Calculated properties

With DFT (LDA), we obtain for AlB2N2P [P3m1] (remark: doubtful: the k-mesh, or the interpolation on it, may be too coarse) a density of states within about 0.4 eV of the Fermi level of 0.068 states/eV per atom.
Calculations on a neutral interstitial boron atom in Mo2PtRh [P4/mmm] (32 atoms/cell) with HISS yield a density of states within about 0.4 eV of the Fermi level of 0.458 states/eV per atom.